Simulation summary

monoclinic rubidium tantalate, Mo at the Ta position, 4i site at (0.26, 0, 0.7) by r2SCAN with HSE06 band edges → trap level Et − Ev (0/+) 3.20 eV, trap depth Ec − Et (0/+) 1.93 eV, trap level Et − Ev (−/0) 4.21 eV, trap depth Ec − Et (−/0) 0.92 eV
B8 barium oxide, F at the O position by HSE06 (remark: further charges may be stable) → trap level Et − Ev (0/+) 3.79 eV, trap depth Ec − Et (0/+) 0.02 eV
HfSe3Tl2 [P21/m, monoclinic], N at the Se position, atomic position 2e: 0.69, 0.25, 0.01 by r2SCAN+rVV10 with HSE06 band edges → trap level Et − Ev (−/0) 0.01 eV
GaPSiSr2 [P21/m, monoclinic], Sr-site vacancy, atomic position 2e: 0.18, 0.25, 0.4 by HSE06 (remark: further charges may be stable) → trap level Et − Ev (2−/0) 0.39 eV, trap depth Ec − Et (2−/0) 0.05 eV
HfSiO4 [I41/amd], N on O's site by HSE06 → trap level Et − Ev (−/0) 2.57 eV, trap depth Ec − Et (−/0) 4.67 eV
dibarium trisilicate (Ba2Si3O8) [P21/c, monoclinic], interstitial H by r2SCAN with HSE06 band edges → trap level Et − Ev (−/+) 4.14 eV, trap depth Ec − Et (−/+) 2.16 eV
brownmillerite dicalcium aluminate, antisite Ca on the Al sublattice, Wyckoff position 4a (0, 0, 0.49) by HSE06 (remark: further charges may be stable) → trap level Et − Ev (−/0) 0.61 eV, trap depth Ec − Et (−/0) 4.74 eV
HfO2 [Pca21], La on Hf's site next to a vacancy of O by HSE06 → trap level Et − Ev (3−/−) 5.39 eV, trap depth Ec − Et (3−/−) 0.70 eV